Calculated properties

AlPdPtY (space group P63mc)
functional: r²SCAN
Y 4d projected DOS at the Fermi level (states/eV per Y atom): 0.64
Pd 4d projected DOS at the Fermi level (states/eV per Pd atom): 0.14
Pt 5d projected DOS at the Fermi level (states/eV per Pt atom): 0.16
Al 3p projected DOS at the Fermi level (states/eV per Al atom): 0.70

Ag3Au6In (space group P21/m)
functional: r²SCAN
zz component of the In electric-field-gradient tensor in its principal axis system: -4.24 ×10²¹ V/m²
EFG asymmetry parameter η at the In site: 0.65
In quadrupolar coupling constant CQ (absolute value): 79.2 MHz
highest ν_NQR(In): 12.7 MHz

cubic antiperovskite GeOSr3
functional: r2SCAN+rVV10
Sr–O nearest-neighbor distance: 2.51 Å
Sr–Ge nearest-neighbor distance: 3.55 Å

BiK2LaTe4 (space group P2/m)
functional: r2SCAN+rVV10
theoretical direct band gap with SOC: 1.31 eV